Computed values

Formula, Symmetry, Case, Functional, Remark, Result
hexagonal lanthanum oxide, P-3m1, "N_O–N_O pair, q = -1, S = 1/2, at the O site with 6 La neighbors (avg. 2.73 Å) and the O site with 4 La neighbors (avg. 2.39 Å), approximately Cs symmetry", r2SCAN on HSE06 geometries, this charge is never the stable one, sum of La atomic spin populations 0.04 electrons; sum of N atomic spin populations 0.91 electrons; sum of O atomic spin populations 0.06 electrons
ZrSiO4, I41/amd, "La on Zr's site next to Y on Zr's site, charge 0, spin 1, about C1 symmetry", HSE06 hybrid DFT, the defect's images may have set the spin's place, sum of La atomic spin populations 0.02 electrons; sum of O atomic spin populations 2.05 electrons; sum of Si atomic spin populations -0.03 electrons; sum of Y atomic spin populations 0.00 electrons; sum of Zr atomic spin populations -0.03 electrons